orthorhombic CoPt₂ intermetallic (space group Cmcm), (001) face, 9.5 Å thick layer by optPBE-vdW => density of states within about 0.2 eV of the Fermi energy 1.255 states/eV per atom, spin polarization near the Fermi level -48.08 %, largest local spin magnetic moment μ_spin 1.958 Bohr magnetons
hexagonal SrPtZn intermetallic (space group P6̄2m), (101̄0) face, 6.3 Å thick layer by LDA => work function φ 2.8 eV
pseudobrookite-type Ti₂MgO₅, In_{Mg}, sublattice concentration 1/6 by r2SCAN (remark: doubtful) => substitutional energy 3.9 eV
monoclinic Sc₈As₃Se₄ (space group C2/m) by r2SCAN+D3(BJ)-ATM => E_form -1.7 eV/atom